Calculated properties

formula & symmetry & system & functional & result \\
\hline
KLaRu2O6 & P4/mmm, tetragonal & - & GGA-PBE & density of states within about 0.2 eV of the Fermi level 0.683 states/eV per atom; spin polarisation near the Fermi level 11.48 % \\
Ni2PdIn3 & Cmmm, orthorhombic & +3% (001) biaxial strain, out-of-plane dimension fixed & WC & density of states within about 0.2 eV of the Fermi level 0.560 states/eV per atom; energy relative to the unstrained cell 26.84 meV/atom; mean in-plane stress, positive in tension 7.036 GPa \\
TiMo2S3Se3 & P3m1, trigonal & - & PBE+D3(BJ) & density of states within about 0.2 eV of the Fermi level 0.163 states/eV per atom \\
InIr & Pm-3m & - & GGA-PBEsol & density of states within about 0.2 eV of the Fermi level 0.597 states/eV per atom; mean Fermi velocity 3.179 10⁵ m/s \\
Fe2Si & P63/mmc & - & revTPSS & density of states within about 0.2 eV of the Fermi level 0.845 states/eV per atom; spin polarisation near the Fermi level -42.64 %; largest spin moment on one atom 2.132 μB \\
Ti4Si3Ge & P2/m, monoclinic & at 5 gigapascals & GGA-PBEsol & density of states within about 0.2 eV of the Fermi level 0.570 states/eV per atom \\
MoSi2-type CuZr2 & - & - & GGA-PBE & density of states within about 0.2 eV of the Fermi level 0.611 states/eV per atom; mean Fermi velocity 4.007 10⁵ m/s \\
LiRhAl2 & Fm-3m, cubic & - & GGA-PBEsol & density of states within about 0.2 eV of the Fermi level 0.366 states/eV per atom; mean Fermi velocity 8.132 10⁵ m/s \\